First-principles data

At the r²SCAN+rVV10 level, CuIn5Se8 in P-42m shows an average QTAIM charge of Cu of 0.40 e, an average QTAIM charge of In of 1.11 e and an average QTAIM charge of Se of -0.74 e.